{"compound": "InGaZnO₄ in a low-density amorphous state at 4.75 g/cm³", "system": "O atom (bonded to 2 In, 1 Ga and 1 Zn; to 1 In, 1 Ga and 1 Zn without the defect; 3.83 Å from the defect) at interstitial H (charge +1; as a hydroxyl; nearest metals Ga at 2.5 Å, Ga at 2.7 Å, In at 2.8 Å, Ga at 3.3 Å and Ga at 3.9 Å)", "method": "r2SCAN meta-GGA", "remark": "such values missed their lab check; a learned potential made the glass; includes a lasting rearrangement of the glass", "¹⁷O QCC (C_Q) [MHz]": -2.91, "η (EFG)": 0.47}